Simulation summary

r2SCAN gives Ga8O5(BO4)(BO3)3 [Cm] an electronic permittivity by r2SCAN of 3.00.
AMSET (on HSE06's bands) predicts that AgAlS$_2$ [P3m1] (wavelength: 193, thickness: 2000, diameter: 50, bias: 3, gap: HSE06, bands: hse06) has a mobility of electrons in the photodiode of 53.0 cm²/(V s) and a mobility of holes in the photodiode of 8.8 cm²/(V s).
r2SCAN+U+rVV10 gives hedenbergite (CaFeSi$_2$O$_6$) a net magnetic moment of 0.00 μB per atom.
r2SCAN gives YCu$_4$Si$_2$ [P4$_2$/mnm] a shear modulus of 56 GPa and a Young's modulus of 147 GPa.